Calculated properties

crystal, space group, method, mean W Bader volume [Å^3], mean H Bader volume [Å^3], mean C Bader volume [Å^3], mean O Bader volume [Å^3], mean S Bader volume [Å^3]
C₈H₆O₄S₂W, P1̄, r2SCAN+rVV10, 14.3, 6.4, 10.3, 19.7, 26.3